First-principles data

Compound; Space group; System; Functional; Result
Pt6MnY; P4/mmm; Pd_Pt (next to 8 Pt and 4 Y), 1 in 24; HSE12; "DOS within ~0.4 eV of E_F 0.400 states/eV per atom; spin polarisation of the electronic states near the Fermi level -9.72 %; net magnetic moment of the simulation cell (spin only) 24.16 μB; largest local magnetic moment (spin contribution) 4.447 μB"
BiAuOS; Cmme; Sn_Bi, 1 in 8; DFT (r2SCAN); DOS within ~0.4 eV of E_F 0.138 states/eV per atom
IrV7; I4/mmm; Va_Ir (q = 0), 32-atom cell; HISS; DOS within ~0.4 eV of E_F 0.733 states/eV per atom
PtRu3; P6_3/mmc; -; rev-vdW-DF2; DOS within ~0.4 eV of E_F 1.108 states/eV per atom